DFT results

Na2CsSbBr6 [R3, no. 146] by hybrid DFT (HSE06) → computed direct band gap 3.93 eV, computed band gap including spin-orbit coupling 3.61 eV, computed min. direct gap (incl. SOC) 3.61 eV